Simulation summary

Rb2Al2Sb2O7 (P-3m1) / DFT (r2SCAN) / computed Eg 3.96 eV
La8Ti8Sb7PO48 (P312) / hybrid DFT (HSE06) / computed Eg 4.57 eV